Simulation summary

Formula & Symmetry & System & Functional & Remark & Result \\
\hline
indium zirconium chloride (In$_2$ZrCl$_6$) & No. 164 & - & r2SCAN+rVV10 & - & volume 27.1 Å³/atom \\
PtSi4C4Sn & P3m1 & - & DFT (PBEsol) & - & density of states within about 0.2 eV of the Fermi level 0.155 states/eV per atom \\
ZrTi$_2$S$_3$Se$_3$ & No. 156 & on the lattice of ZrSn2S3Se3 & r2SCAN+D3(BJ) & - & calculated band gap 0.32 eV \\
GaAl$_2$BP$_4$ & No. 156 & - & DFT (PBEsol) & - & lattice constant a 3.680 Å; lattice constant c 12.34 Å; density 2.966 g/cm³; mean distance to the nearest neighbour 2.212 Å; shortest distance from P to its first shell of neighbours 1.981 Å; longest distance from P to its first shell of neighbours 2.381 Å \\
rubidium mercury phosphide (Rb$_4$HgP$_2$) & No. 166 & - & MACE-MPA-0 (machine-learned potential) & - & shear modulus (Hill average) 6.32 GPa; Young's modulus (Hill average) 16.49 GPa; elastic constant C11 23.76 GPa; elastic constant C12 10.04 GPa; elastic constant C13 6.86 GPa; elastic constant C33 31.60 GPa \\
ordered Mg$_{0.2}$Zn$_{0.8}$Se$_{0.4}$Te$_{0.6}$ & No. 160 & - & r2SCAN meta-GGA & without LO-TO splitting & highest zone-center phonon 304 cm-1 \\
CsClF$_6$ & No. 148 & - & r2SCAN+D3(BJ)-ATM & doubtful & hole mass (harmonic mean over directions) 4.304 m_e \\
SrZrO$_2$Te & No. 99 & - & rSCAN & - & formation energy -2.86 eV/atom \\
ordered SrZn$_{1.5}$Cd$_{0.5}$O$_3$ & No. 5 & - & AM05 & - & volume 13.0 Å³/atom \\
Sr2AuP & Fm-3m & - & DFT (PBEsol) & - & bulk modulus 51 GPa \\
KTaAs2 & I-42d & +1.6% biaxial strain in the (001) plane, other dimensions held & DFT (PBEsol) & - & lowest optical phonon at the zone centre (negative if imaginary) 20.32 cm⁻¹ \\
stannite Cu$_2$CdSiTe$_4$ & No. 121 & +1% biaxial strain in the (110) plane & evGW@r2SCAN & - & calculated smallest direct gap 0.929 eV \\
ordered Cd$_{0.6}$Mg$_{0.4}$S & No. 119 & - & DFT (PBEsol) & - & formation energy -0.95 eV/atom \\
CsSrH2F & P4/mmm & +3% biaxial strain in the (001) plane & DFT-LDA & - & energy relative to the unstrained cell 6.242 meV/atom; mean in-plane stress, positive in tension 1.546 GPa \\
KScCdF6 & P312 & - & DFT-LDA & - & volume 15.8 Å³/atom \\
Li2InO2F & P-3m1 & - & DFT-LDA & - & volume 9.8 Å³/atom \\